Calculated properties

Within r2SCAN with hybrid band edges, a-Ga0.8Sr0.2O1.4 on top of 4H-SiC (remark: a learned potential made the glass) is found to have a valence-band offset ΔEv (barrier for holes from 4H-SiC into Ga0.8Sr0.2O1.4) of 2.962 eV.
Within r2SCAN+rVV10 with HSE06 band edges, the cubic PbSe(100)/tetragonal Ca4As2O(001) interface is found to have a VBO (PbSe relative to Ca4As2O) of 0.67 eV.
Within r2SCAN+rVV10 with HSE06 band edges, the orthorhombic SrBi2Ta2O9(100)/tetragonal ZnGa2Se4(100) interface is found to have a VBO (SrBi2Ta2O9 relative to ZnGa2Se4) of -2.37 eV and a CBO (SrBi2Ta2O9 relative to ZnGa2Se4) of -1.06 eV.
Within r2SCAN+rVV10 with HSE06 band edges, the tetragonal HfO2(100)/orthorhombic Ge2ON2(110) interface is found to have a VBO (HfO2 relative to Ge2ON2) of -1.02 eV and a CBO (HfO2 relative to Ge2ON2) of 0.82 eV.
the hexagonal Si3N4(10-10)/tetragonal AlGaAs2(100) [zincblende (110)] interface was studied in r2SCAN+rVV10, where its ideal work of separation equals 1.79 J/m^2, its minimum interfacial distance equals 1.85 Å and its interfacial dipole equals 1.79 eV.
Ba3Ti on amorphous HfO2 was studied in r2SCAN (remark: a learned potential made the glass), where its vacuum work function of the electrode cleaved from the insulator equals 2.402 eV.
Within HSE06 + spin-orbit coupling, the GaAs/AlGaAs (75% Al) interface, (110) orientation, at the in-plane lattice constant of Al0.25Ga0.75As is found to have a CBO (Al0.75Ga0.25As relative to GaAs) of 0.234 eV, a VBO (GaAs relative to Al0.75Ga0.25As) of 0.433 eV, a theoretical band gap of GaAs of 1.295 eV and a theoretical band gap of Al0.75Ga0.25As of 1.962 eV.
the tetragonal ZnSnP2(110)/cubic Ge(110) interface was studied in r2SCAN+rVV10 with dielectric-dependent hybrid r2SCAN band edges (remark: not checked against measurements), where its VBO (ZnSnP2 relative to Ge) equals -0.87 eV and its CBO (ZnSnP2 relative to Ge) equals 0.30 eV.
Au5Sn on a c-BN(001) substrate was studied in r2SCAN with HSE06 band edges (remark: this method failed its lab check), where its n-SBH equals 3.97 eV and its p-SBH equals 1.81 eV.
Within r2SCAN+rVV10, Cmcm CrB(010) on P63mc InN(10-10) (remark: this method failed a lab check: work of separation) is found to have an ideal work of separation of 2.90 J/m^2.
Within r2SCAN, CaGe2 on a diamond(111) substrate is found to have an interface energy E_int of 3.44 J/m^2.
the K(110)–V-terminated V2AlC(0001) interface was studied in r2SCAN+rVV10, where its ideal work of separation equals 1.22 J/m^2, its work of adhesion Wad (at most 2γ_metal) equals 0.26 J/m^2, its wetting angle θ equals 0 degrees and its interlayer distance at the interface equals 3.12 Å.